Computed values

Task: estimate the r2SCAN result for a Ge3O9Sc2(10-10) slab (P6_3/mcm).
Answer: H2O adsorption energy -0.94 eV

Q: What does r2SCAN give for a Ba2O3Zn(10-1) slab (C2/c) (remark: with the H2O split)?
A: The H2O adsorption energy is -1.63 eV.